1. SrAl2ZrO6 (space group R32): PBE0@PBE calculated band gap 6.11 eV
2. MgPb3Zn2Te6 (space group P3m1), on the lattice of MgCd3Zn2Te6: DFT (PBEsol) (remark: doubtful) density of electronic states g(E) within roughly 0.4 eV on either side of the Fermi level 0.094 states/eV per atom
3. Cr2OF5 (space group C2): PBE+U largest atomic spin magnetic moment 2.760 μB
4. BaCa2F6 (space group P-3m1), +0.8% biaxial strain in the (0001) plane: DFT (PBEsol) strain component in the direction normal to (0001) -0.717 %
5. anti-NiAs-type niobium nitride, biaxial ε∥ = -1%, (0001) plane: DFT (PBEsol) lowest q = 0 optical phonon frequency ν_opt (minus sign if imaginary) 185.3 1/cm
6. RuRh (space group C2), external pressure of 8 GPa: AM05 density of electronic states g(E) within roughly 0.2 eV on either side of the Fermi level 0.876 states/eV per atom
7. WFeCu2Sb2 (space group P4mm), uniaxial strain ε = +4.5% along [110]: PET-OMat-S (machine-learned potential) energy relative to the unstrained structure 14.58 meV atom⁻¹, stress along the uniaxial loading direction (positive for tension) 5.992 GPa
8. WMoTeSe3 (space group P1), uniaxial strain ε = +1% along [001]: r2SCAN+rVV10 hole effective mass (harmonic mean over directions) 0.989 m0, energy relative to the unstrained structure 1.143 meV atom⁻¹, stress along the uniaxial loading direction (positive for tension) 1.629 GPa
9. cadmium tin nitride (space group P3m1), constrained to the ZnSnN2 lattice: DFT (PBE) mean nearest-neighbour (NN) spacing 2.025 Å, ⟨dNN⟩ (Cd site, 4-fold coordination) 2.129 Å
10. In3AlN4 (space group R-3m): DFT (PBEsol) formation energy from the elements -0.11 eV/atom
11. MnCoB2 (space group Pmn2_1), uniaxial strain ε = -1.2% along [001]: DFT (PBE) lattice parameter a 3.030 Å, cell parameter along the b axis 5.332 Å, c 3.964 Å, mass per unit volume 7.028 g/cm^3, mean nearest-neighbour (NN) spacing 1.964 Å, shortest B–neighbor distance in the first coordination shell 1.821 Å
12. MgTi2O4 (space group Fd-3m), at 2.5 GPa: GFN1-xTB (tight binding) density of electronic states g(E) within roughly 0.4 eV on either side of the Fermi level 0.919 states/eV per atom
13. MgCo2Zn7O10 (space group P3m1): PBE+U formation energy from the elements -1.80 eV/atom
14. CdMgSSe (space group P3m1): DFT (PBE) hole effective mass (harmonic mean over directions) 0.406 m0
15. CsKAgSbCl6 (space group P4/nmm): HSE06@PBE calculated band gap 2.13 eV
16. Pt2Ni2GeSi3 (space group Pm): SevenNet-0 (machine-learned potential) arithmetic mean of the Voigt and Reuss shear moduli 37.43 GPa, modulus of elasticity (Hill average) 104.4 GPa
17. Sr2RuNbO6 (space group I4/m), -3% axial strain along [110] at fixed cross-section: MACE-MPA-0 (machine-learned potential) energy relative to the unstrained structure 9.409 meV atom⁻¹, stress along the uniaxial loading direction (positive for tension) -8.175 GPa
18. ZrTi4N5 (space group Immm), +1% biaxial strain in the (001) plane: GFN1-xTB (tight binding) energy relative to the unstrained structure 3.023 meV atom⁻¹, average in-plane stress (tensile positive) 4.225 GPa
19. In2AlAs3 (space group Pm): DFT (PBE) calculated band gap 0.27 eV
20. BST50 (space group Amm2), biaxial ε∥ = -1.2%, (001) plane: SevenNet-l3i5+D3(BJ) (machine-learned potential) (remark: without LO-TO splitting) highest optical phonon frequency at Γ 749 1/cm
21. Al2AsSb (space group P-4m2), uniaxial strain ε = +2% along [110]: GLLB-SC calculated minimum direct band gap 1.393 eV
22. WTi2ZrN4 (space group P2/m): PET-OMat-S (machine-learned potential) arithmetic mean of the Voigt and Reuss shear moduli 126.5 GPa, modulus of elasticity (Hill average) 329.1 GPa
23. MnFe2Co (space group C2/m), uniaxial strain ε = -2.4% along [100]: SevenNet-0 (machine-learned potential) (remark: doubtful: it relaxed to a cell whose proportions differ from the given one's by over 8%) energy relative to the unstrained structure 5.515 meV atom⁻¹, stress along the uniaxial loading direction (positive for tension) -5.965 GPa
24. BaHfH6 (space group R-3m): DFT (PBE) atomic volume 9.2 A^3/atom